{"compound": "tetragonal Pt4 Ta1", "space_group": "I4/m, tetragonal", "system": "(001) surface, 11.7 Å film", "method": "r²SCAN", "mean NN distance [angstrom]": 2.708, "distance between the top and bottom atomic planes of the slab [angstrom]": 9.732, "minimum interatomic distance [angstrom]": 2.635}
{"compound": "Ag1 Ga1 Zn1", "system": "(11-20)-oriented film, about 9 Å thick, with Li for the outermost Ag", "method": "PBEsol", "mean NN distance [angstrom]": 2.599, "thickness t measured between outermost atomic centres [angstrom]": 7.377, "shortest interatomic distance between a substituted site and the remainder of the film [angstrom]": 2.682}
{"compound": "rhombohedral Ga2 S2 Te1", "space_group": "R-3m, rhombohedral", "system": "two-dimensional (2D) nanosheet, 2 layers", "method": "r2SCAN+D3(BJ)", "mean NN distance [angstrom]": 2.484, "thickness t measured between outermost atomic centres [angstrom]": 15.63, "average layer spacing d_avg [angstrom]": 9.328}
{"compound": "orthorhombic Al6 Cu1 Rh5", "space_group": "Immm, orthorhombic", "system": "(001) surface, 19.1 Å film", "method": "r²SCAN", "mean NN distance [angstrom]": 2.541, "distance between the top and bottom atomic planes of the slab [angstrom]": 17.20, "minimum interatomic distance [angstrom]": 2.449}
{"compound": "Pt2 Sr1 Zr1", "system": "(110)-oriented film, about 10 Å thick (on the ordered crystal's own axes), with Ca for the outermost Sr", "method": "PBEsol", "mean NN distance [angstrom]": 2.788, "thickness t measured between outermost atomic centres [angstrom]": 7.504, "shortest interatomic distance between a substituted site and the remainder of the film [angstrom]": 3.295}
{"compound": "rhombohedral Al1 Ga2 Ni4 Y1", "space_group": "R-3m, rhombohedral", "system": "(11-20) surface, 6.0 Å film", "method": "r²SCAN", "mean NN distance [angstrom]": 2.422, "distance between the top and bottom atomic planes of the slab [angstrom]": 4.274, "minimum interatomic distance [angstrom]": 2.299}
{"compound": "Ba5P4", "space_group": "Cmce", "system": "(001) surface, 8.3 Å film", "method": "HSE06", "mean NN distance [angstrom]": 2.939, "distance between the top and bottom atomic planes of the slab [angstrom]": 6.612, "minimum interatomic distance [angstrom]": 2.258}
{"compound": "monoclinic N5 Sn2 Ti3", "space_group": "C2/m, monoclinic", "system": "(100) surface, 5.0 Å film", "method": "PBEsol", "mean NN distance [angstrom]": 2.039, "distance between the top and bottom atomic planes of the slab [angstrom]": 3.917, "minimum interatomic distance [angstrom]": 1.904}
{"compound": "Ga4 Mg1 Sr1", "system": "(10-10)-oriented film, about 12 Å thick (on the ordered crystal's own axes), with In for the outermost Ga", "method": "PBEsol", "mean NN distance [angstrom]": 2.855, "thickness t measured between outermost atomic centres [angstrom]": 10.93, "shortest interatomic distance between a substituted site and the remainder of the film [angstrom]": 2.842}
{"compound": "monoclinic S3 Se2 Te1 Zr3", "space_group": "Cm, monoclinic", "system": "two-dimensional (2D) nanosheet, 1 layer", "method": "HSE06+D3", "mean NN distance [angstrom]": 2.611, "thickness t measured between outermost atomic centres [angstrom]": 3.550, "a-axis lattice constant [angstrom]": 3.756, "b-axis length [angstrom]": 19.47}
{"compound": "orthorhombic Al2 Au1 Ga1 La1", "space_group": "Imm2, orthorhombic", "system": "(100) surface, 8.6 Å film", "method": "r²SCAN", "mean NN distance [angstrom]": 2.709, "distance between the top and bottom atomic planes of the slab [angstrom]": 6.855, "minimum interatomic distance [angstrom]": 2.493}
{"compound": "tetragonal O6 Sc1 Ta1 Zr1", "space_group": "P4_2nm, tetragonal", "system": "(100) surface, 4.8 Å film", "method": "HSE06", "mean NN distance [angstrom]": 1.909, "distance between the top and bottom atomic planes of the slab [angstrom]": 4.405, "minimum interatomic distance [angstrom]": 1.845}
{"compound": "Sc3Ga4Ge2", "space_group": "P-62m", "system": "(10-10) surface, 11.9 Å film", "method": "r²SCAN", "mean NN distance [angstrom]": 2.632, "distance between the top and bottom atomic planes of the slab [angstrom]": 10.30, "minimum interatomic distance [angstrom]": 2.570}
{"compound": "orthorhombic Co1 Si1 Zr1", "space_group": "Pnma, orthorhombic", "system": "(001) surface, 7.0 Å film", "method": "r²SCAN", "mean NN distance [angstrom]": 2.410, "distance between the top and bottom atomic planes of the slab [angstrom]": 5.875, "minimum interatomic distance [angstrom]": 2.240}
{"compound": "MnCoGe", "space_group": "Pnma", "system": "(010) surface, 5.6 Å film", "method": "r²SCAN", "mean NN distance [angstrom]": 2.422, "distance between the top and bottom atomic planes of the slab [angstrom]": 4.281, "minimum interatomic distance [angstrom]": 2.319}
{"compound": "CuBiO2", "space_group": "C2/m", "system": "(010) surface, 5.4 Å film", "method": "HSE06", "mean NN distance [angstrom]": 1.869, "distance between the top and bottom atomic planes of the slab [angstrom]": 3.473, "minimum interatomic distance [angstrom]": 1.794}
{"compound": "cubic Ga2 La1 Sc1", "space_group": "Fm-3m, cubic", "system": "(110) surface, 5.0 Å film", "method": "r²SCAN", "mean NN distance [angstrom]": 2.896, "distance between the top and bottom atomic planes of the slab [angstrom]": 3.706, "minimum interatomic distance [angstrom]": 2.626}
{"compound": "tetragonal Hf5 N4", "space_group": "I4/m, tetragonal", "system": "(100) surface, 3.5 Å film", "method": "r²SCAN", "mean NN distance [angstrom]": 2.097, "distance between the top and bottom atomic planes of the slab [angstrom]": 2.962, "minimum interatomic distance [angstrom]": 2.058}
{"compound": "CaMgIn", "space_group": "Pnma", "system": "(001) surface, 17.5 Å film", "method": "r²SCAN", "mean NN distance [angstrom]": 3.054, "distance between the top and bottom atomic planes of the slab [angstrom]": 16.01, "minimum interatomic distance [angstrom]": 2.893}
{"compound": "rhombohedral Ag4 Al3", "space_group": "R-3m, rhombohedral", "system": "(11-20) surface, 4.3 Å film", "method": "r²SCAN", "mean NN distance [angstrom]": 2.700, "distance between the top and bottom atomic planes of the slab [angstrom]": 2.869, "minimum interatomic distance [angstrom]": 2.641}
{"compound": "orthorhombic Mg1 Sc3 Zn1", "space_group": "Cmcm, orthorhombic", "system": "(010) surface, 9.5 Å film", "method": "r²SCAN", "mean NN distance [angstrom]": 2.936, "distance between the top and bottom atomic planes of the slab [angstrom]": 7.029, "minimum interatomic distance [angstrom]": 2.929}
{"compound": "trigonal Ag1 Au2 Co1 In1", "space_group": "P3m1, trigonal", "system": "(11-20) surface, 8.7 Å film", "method": "r²SCAN", "mean NN distance [angstrom]": 2.656, "distance between the top and bottom atomic planes of the slab [angstrom]": 6.882, "minimum interatomic distance [angstrom]": 2.584}
{"compound": "trigonal Bi1 O6 Ru2", "space_group": "P-31m, trigonal", "system": "(11-20) surface, 10.4 Å film", "method": "r²SCAN", "mean NN distance [angstrom]": 1.935, "distance between the top and bottom atomic planes of the slab [angstrom]": 9.515, "minimum interatomic distance [angstrom]": 1.779}
{"compound": "rhombohedral Mg4 Se1 Te3", "space_group": "R3m, rhombohedral", "system": "(11-20) surface, 11.2 Å film", "method": "HSE06", "mean NN distance [angstrom]": 2.667, "distance between the top and bottom atomic planes of the slab [angstrom]": 9.550, "minimum interatomic distance [angstrom]": 2.482}
{"compound": "Ca1 P2 Zr1", "system": "(11-20)-oriented film, about 9 Å thick (on the ordered crystal's own axes), with Ba for the outermost Ca", "method": "PBEsol", "mean NN distance [angstrom]": 2.636, "thickness t measured between outermost atomic centres [angstrom]": 8.768, "shortest interatomic distance between a substituted site and the remainder of the film [angstrom]": 3.050}
{"compound": "Lu5Ir2", "space_group": "C2/c", "system": "(001) surface, 10.4 Å film", "method": "r²SCAN", "mean NN distance [angstrom]": 2.702, "distance between the top and bottom atomic planes of the slab [angstrom]": 9.053, "minimum interatomic distance [angstrom]": 2.587}
{"compound": "Sr2Pd", "space_group": "I4/mcm", "system": "(100) surface, 11.1 Å film", "method": "r²SCAN", "mean NN distance [angstrom]": 3.010, "distance between the top and bottom atomic planes of the slab [angstrom]": 10.03, "minimum interatomic distance [angstrom]": 2.980}
{"compound": "Ti4SiBi2", "system": "(101) film, about 9 Å thick (on the ordered crystal's own axes), with Sc for the outermost Ti", "method": "PBEsol", "mean NN distance [angstrom]": 2.617, "thickness t measured between outermost atomic centres [angstrom]": 8.088, "shortest interatomic distance between a substituted site and the remainder of the film [angstrom]": 2.599}
{"compound": "orthorhombic Al2 Au1 Zr1", "space_group": "Cmcm, orthorhombic", "system": "(001) surface, 13.4 Å film", "method": "r²SCAN", "mean NN distance [angstrom]": 2.662, "distance between the top and bottom atomic planes of the slab [angstrom]": 12.55, "minimum interatomic distance [angstrom]": 2.551}
{"compound": "tetragonal In5 La4 Y1", "space_group": "P4/mmm, tetragonal", "system": "(110) surface, 5.4 Å film", "method": "r²SCAN", "mean NN distance [angstrom]": 3.349, "distance between the top and bottom atomic planes of the slab [angstrom]": 3.356, "minimum interatomic distance [angstrom]": 3.225}
{"compound": "cubic Ba1 Ga1 Pd1", "space_group": "P2_13, cubic", "system": "(110) surface, 9.6 Å film", "method": "r²SCAN", "mean NN distance [angstrom]": 2.666, "distance between the top and bottom atomic planes of the slab [angstrom]": 8.925, "minimum interatomic distance [angstrom]": 2.407}
{"compound": "orthorhombic Bi1 Pd2 Sr1", "space_group": "Pna2_1, orthorhombic", "system": "(010) surface, 9.7 Å film", "method": "r²SCAN", "mean NN distance [angstrom]": 2.817, "distance between the top and bottom atomic planes of the slab [angstrom]": 8.536, "minimum interatomic distance [angstrom]": 2.648}